Calculated properties

1. Ca2GeO4 (space group Fddd): SevenNet-0 (machine-learned potential) shear modulus (Hill average) 40.65 GPa, Young's modulus (Hill average) 106.3 GPa, Poisson's ratio (Hill average) 0.308, longitudinal speed of sound in a polycrystal 6.412 km/s, transverse speed of sound in a polycrystal 3.377 km/s, elastic Debye temperature 461.8 K
2. Mg2SeS (space group P-4m2): HSE06 shear modulus (Hill average) 19.27 GPa, Young's modulus (Hill average) 51.46 GPa, energy of mixing from MgSe and MgS in the F-43m structure 7.747 meV/atom, Poisson's ratio (Hill average) 0.335, longitudinal speed of sound in a polycrystal 5.342 km/s, transverse speed of sound in a polycrystal 2.662 km/s
3. Cs2SnCl4Br2 (space group I4/mmm): PBEsol shear modulus (Hill average) 6.11 GPa, Young's modulus (Hill average) 15.44 GPa, elastic constant C11 20.11 GPa, elastic constant C12 5.26 GPa, elastic constant C13 7.86 GPa
4. ZnSnBiSb (space group Cc): PET-OMAD-S (machine-learned potential) shear modulus (Hill average) 17.07 GPa, Young's modulus (Hill average) 45.04 GPa, highest zone-centre vibration of the computed cell 204.6 cm⁻¹, Poisson's ratio (Hill average) 0.319, longitudinal speed of sound in a polycrystal 3.117 km/s, transverse speed of sound in a polycrystal 1.607 km/s
5. Mg2AgInS4 (space group I-42m): PBEsol shear modulus (Hill average) 16.70 GPa, Young's modulus (Hill average) 45.83 GPa, elastic constant C11 73.73 GPa, elastic constant C12 55.29 GPa
6. Fr3Cu2AgSb2 (space group C2/m): PET-MAD-S 1.6 (machine-learned potential) shear modulus (Hill average) 5.75 GPa, Young's modulus (Hill average) 15.83 GPa, highest zone-centre vibration of the computed cell 232.7 cm⁻¹, Poisson's ratio (Hill average) 0.376, longitudinal speed of sound in a polycrystal 2.108 km/s, transverse speed of sound in a polycrystal 0.941 km/s
7. Mg2Au3Cu (space group Cmmm): PET-MAD-S 1.6 (machine-learned potential) shear modulus (Hill average) 27.27 GPa, Young's modulus (Hill average) 73.86 GPa, Poisson's ratio (Hill average) 0.354, longitudinal speed of sound in a polycrystal 3.202 km/s, transverse speed of sound in a polycrystal 1.521 km/s, elastic Debye temperature 200.1 K
8. MgTl2SiTe4 (space group I-42m): PET-OMat-S (machine-learned potential) shear modulus (Hill average) 8.98 GPa, Young's modulus (Hill average) 23.41 GPa, elastic constant C11 28.85 GPa, elastic constant C12 13.51 GPa, elastic constant C13 12.51 GPa, elastic constant C33 47.50 GPa
9. Ta3Nb2Se4 (space group Cm): PET-MAD-S 1.6 (machine-learned potential) shear modulus (Hill average) 66.49 GPa, Young's modulus (Hill average) 168.5 GPa, highest zone-centre vibration of the computed cell 256.4 cm⁻¹, energy of mixing from Nb5Se4 and Ta5Se4 in the I4/m structure 11.11 meV/atom, Poisson's ratio (Hill average) 0.267, longitudinal speed of sound in a polycrystal 4.484 km/s
10. BaGa4Al3 (space group P4/mmm): PET-OMAD-S (machine-learned potential) shear modulus (Hill average) 27.61 GPa, Young's modulus (Hill average) 71.13 GPa, elastic constant C11 86.67 GPa, elastic constant C12 40.83 GPa, elastic constant C13 34.51 GPa, elastic constant C33 111.8 GPa
11. Nb5Mo3 (space group P4/mmm): SevenNet-0 (machine-learned potential) shear modulus (Hill average) 25.98 GPa, Young's modulus (Hill average) 74.94 GPa, elastic constant C11 271.0 GPa, elastic constant C12 196.6 GPa, elastic constant C13 189.7 GPa, elastic constant C33 252.0 GPa
12. BaMnP2S8 (space group P-3): MACE-MPA-0 (machine-learned potential) shear modulus (Hill average) 19.15 GPa, Young's modulus (Hill average) 46.47 GPa, elastic constant C11 68.84 GPa, elastic constant C12 16.16 GPa, elastic constant C13 13.18 GPa, elastic constant C33 34.17 GPa
13. RuRhCrFeP4 (space group Pm): MACE-MPA-0 (machine-learned potential) shear modulus (Hill average) 83.47 GPa, Young's modulus (Hill average) 214.3 GPa, highest zone-centre vibration of the computed cell 378.6 cm⁻¹, energy of mixing from RuRhFe2P4 and RuRhCr2P4 in the Pm structure 8.052 meV/atom, Poisson's ratio (Hill average) 0.283, longitudinal speed of sound in a polycrystal 6.256 km/s
14. Co2Ni2Cu3 (space group R-3m): SevenNet-0 (machine-learned potential) shear modulus (Hill average) 52.01 GPa, Young's modulus (Hill average) 142.9 GPa, elastic constant C11 292.6 GPa, elastic constant C12 166.8 GPa, elastic constant C13 125.1 GPa, elastic constant C33 279.8 GPa
15. La2PtAs2 (space group P63/mmc): PET-OMat-S (machine-learned potential) shear modulus (Hill average) 37.49 GPa, Young's modulus (Hill average) 97.89 GPa, elastic constant C11 146.7 GPa, elastic constant C12 76.83 GPa, elastic constant C13 52.70 GPa, elastic constant C33 111.8 GPa
16. KRb5Br6 (space group Cm): PET-OMAD-S+D3(BJ) (machine-learned potential) shear modulus (Hill average) 6.66 GPa, Young's modulus (Hill average) 17.62 GPa, highest zone-centre vibration of the computed cell 126.6 cm⁻¹, energy of mixing from RbBr and KBr in the R3m structure 0.478 meV/atom, Poisson's ratio (Hill average) 0.324, longitudinal speed of sound in a polycrystal 2.679 km/s
17. BaMoFeP2 (space group I-4m2): SevenNet-l3i5 (machine-learned potential) shear modulus (Hill average) 26.98 GPa, Young's modulus (Hill average) 71.64 GPa, elastic constant C11 105.7 GPa, elastic constant C12 64.00 GPa, elastic constant C13 52.65 GPa, elastic constant C33 83.19 GPa
18. AlGaTeSe4 (space group I-4): PET-OMAD-S (machine-learned potential) shear modulus (Hill average) 22.54 GPa, Young's modulus (Hill average) 51.31 GPa, highest zone-centre vibration of the computed cell 364.5 cm⁻¹, energy of mixing from Al2TeSe4 and Ga2TeSe4 in the I4/m structure 0.071 meV/atom, Poisson's ratio (Hill average) 0.138, longitudinal speed of sound in a polycrystal 3.241 km/s
19. SnPb7S2Se4Te2 (space group I4/mmm): PET-MAD-S 1.6 (machine-learned potential) shear modulus (Hill average) 20.26 GPa, Young's modulus (Hill average) 52.86 GPa, highest zone-centre vibration of the computed cell 199.7 cm⁻¹, Poisson's ratio (Hill average) 0.305, longitudinal speed of sound in a polycrystal 3.085 km/s, transverse speed of sound in a polycrystal 1.635 km/s
20. Nb4GaGe (space group P4/mcc): PET-OMAD-S (machine-learned potential) shear modulus (Hill average) 83.23 GPa, Young's modulus (Hill average) 213.2 GPa, elastic constant C11 249.6 GPa, elastic constant C12 123.7 GPa, elastic constant C13 119.0 GPa, elastic constant C33 238.9 GPa
21. Zn4Se2STe (space group I-42m): SevenNet-l3i5 (machine-learned potential) shear modulus (Hill average) 21.49 GPa, Young's modulus (Hill average) 57.36 GPa, elastic constant C11 76.09 GPa, elastic constant C12 49.28 GPa, elastic constant C13 49.24 GPa, elastic constant C33 72.39 GPa
22. K4NaLiB2P4 (space group Cm): MACE-MPA-0 (machine-learned potential) shear modulus (Hill average) 10.39 GPa, Young's modulus (Hill average) 27.10 GPa, highest zone-centre vibration of the computed cell 1092 cm⁻¹, energy of mixing from K2NaBP2 and K2LiBP2 in the C2/m structure 4.189 meV/atom, Poisson's ratio (Hill average) 0.304, longitudinal speed of sound in a polycrystal 4.532 km/s
23. Ag2InBSe4 (space group I-4): PET-OMat-S (machine-learned potential) shear modulus (Hill average) 17.42 GPa, Young's modulus (Hill average) 47.15 GPa, elastic constant C11 73.41 GPa, elastic constant C12 44.34 GPa, elastic constant C13 45.46 GPa, elastic constant C33 66.59 GPa
24. GdY3Sc4O12 (space group Pm): PBEsol shear modulus (Hill average) 85.82 GPa, Young's modulus (Hill average) 221.5 GPa, highest zone-centre vibration of the computed cell 657.1 cm⁻¹, largest spin moment on one atom 6.847 μB, energy of mixing from GdScO3 and YScO3 in the Pnma structure 0.335 meV/atom, Poisson's ratio (Hill average) 0.290